[LDA] rock-salt barium oxide: theoretical band gap = 1.87 eV; vs measured: band gap = 3.98 eV (NaCl structure, 2 K, direct, at X)
[rev-vdW-DF2] MgPb3O4 in No. 107, two-dimensional crystal, 2-layer-thick film: theoretical band gap = 2.40 eV
[HSEsol] Sc4GaN5 in No. 166: theoretical band gap = 1.16 eV
[vdW-DF-cx] Sc3AlIn2N6 in No. 8: theoretical band gap = 1.39 eV